First-principles data

ZrAuGe (P-6m2); r2SCAN+SOC; density of states within about 0.4 eV of the Fermi level: 0.456 states/eV per atom
Li₂CdSiSe₃Te (Cm); DFT (r2SCAN); mean electronic relative permittivity: 5.545; long-wavelength refractive index (mean over directions): 2.355
InBiO4 (P2/c), -1.5% biaxial strain in the (001) plane; PET-OMAD-S (machine-learned potential); lowest optical phonon at the zone centre (negative if imaginary): 97.95 cm⁻¹
Y₄FeRuNi₂ (I4/mmm), -0.75% biaxial strain in the (110) plane; DFT (r2SCAN) (remark: without LO-TO splitting); top optical phonon: 223 cm⁻¹
Ruddlesden-Popper Ba₂RuO₄; DFT (r2SCAN) (remark: without LO-TO splitting); top optical phonon: 537 cm⁻¹
MgCdSi2As4 (I-4); DFT (PBEsol); mean electron mass: 0.12 electron masses
Au2Br3Cl (Pm), at 4 GPa; r2SCAN+rVV10 (remark: doubtful); density of states within about 0.2 eV of the Fermi level: 0.537 states/eV per atom
YLu₅WO₁₂ (P1); DFT (r2SCAN) (remark: without LO-TO splitting); top optical phonon: 805 cm⁻¹
WZ gallium(III) arsenide, +6.75% shear strain between [0001] and [11-20]; hybrid DFT (HSE06); mean distance to the nearest neighbour: 2.442 Å; shortest distance from Ga to its first shell of neighbours: 2.442 Å; longest distance from Ga to its first shell of neighbours: 2.478 Å
YZn₂Ge (P4/mmm), +0.8% biaxial strain in the (001) plane; DFT-LDA; density of states within about 0.2 eV of the Fermi level: 0.275 states/eV per atom; mean Fermi velocity: 9.090 10⁵ m/s; energy relative to the unstrained cell: 1.696 meV/atom; mean in-plane stress, positive in tension: 1.865 GPa
chalcopyrite BeGeN₂, +0.8% biaxial strain in the (001) plane; DFT (r2SCAN); lattice constant a: 4.216 Å; lattice constant c: 8.386 Å; density: 4.887 g/cm³; mean distance to the nearest neighbour: 1.802 Å; shortest distance from N to its first shell of neighbours: 1.781 Å; longest distance from N to its first shell of neighbours: 1.865 Å
beryllium hydride (I-42d); BEEF-vdW; calculated smallest direct gap: 6.455 eV
Mg₂Zn₅O₇ (R3m); DFT (PBEsol); lowest optical phonon at the zone centre (negative if imaginary): 45.09 cm⁻¹
CdHg₄Se₅ (Imm2); DFT (r2SCAN); lowest optical phonon at the zone centre (negative if imaginary): 14.91 cm⁻¹
MgZn₃STe₃ (Amm2); DFT (PBEsol); lowest optical phonon at the zone centre (negative if imaginary): 32.67 cm⁻¹
ZrScRh₁₀ (C2/m), -2.25% uniaxial strain along [100]; HISS; volume: 14 Å³ per atom